Computed values

DFT-PBEsol predicts that Tl4Ag4S6TeSe (P1) (uniaxial strain ∥ [001]: +3.6%, transverse dimensions constant) has an energy relative to the unstrained cell of 7.791 meV/atom and a uniaxial stress, positive in tension of 2.652 GPa. MACE-MPA-0 (machine-learned potential) predicts that TiAl2 (Cmmm) (+6.75% shear strain between [001] and [010]) has an energy relative to the unstrained cell of 22.44 meV/atom and a shear stress of 6.777 GPa.